Calculated properties

PBE+D3 run on InGaNAs (Pm) finished: average DOS within approximately ±0.4 eV of the Fermi level = 0.115 states/eV per atom
BLYP run on Sn₇Si₅ (P3m1), [112̄0] axis strained uniaxially by +1.2% (remark: doubtful: the k-mesh, or the interpolation on it, may be too coarse) finished: average DOS within approximately ±0.4 eV of the Fermi level = 0.173 states/eV per atom
GGA-PBEsol run on W3MoSi8 (P2/m), -2.4% biaxial strain in the (010) plane finished: average DOS within approximately ±0.4 eV of the Fermi level = 0.102 states/eV per atom, E_strained − E_unstrained = 30.59 meV/atom, average in-plane stress (σ_xx + σ_yy)/2 (tensile > 0) = -16.22 GPa
optB86b-vdW run on V₃PdHg₈ (P4/mmm) (remark: doubtful: the average over energy may be far from the value at the Fermi level itself, and can even change the other way) finished: average DOS within approximately ±0.4 eV of the Fermi level = 0.754 states/eV per atom